Zr₂Hf₃N₅ in No. 71, (100)-plane biaxial strain: +2% by DFT (r2SCAN) => lattice constant a 3.168 Å, lattice constant b 4.634 Å, lattice constant c 16.39 Å, density 10.88 g/cm³, mean distance to the nearest neighbour 2.263 Å, shortest distance from N to its first shell of neighbours 2.241 Å
AlGaIn₂Se₆ in No. 146, under uniaxial strain of -1.5% in the [11-20] direction by DFT (PBE) => mean transverse strain 0.534 %
InAuTe₂ in No. 187 by PBE+D3(BJ) => density 6.997 g/cm³, mean distance to the nearest neighbour 2.795 Å, lattice constant a 4.681 Å, lattice constant c 21.27 Å, mean distance from the In site to its first shell of neighbours 2.905 Å
ReCoGe2 in P21 by DFT (PBEsol) => mean distance from the Ge site to its first shell of neighbours 2.418 Å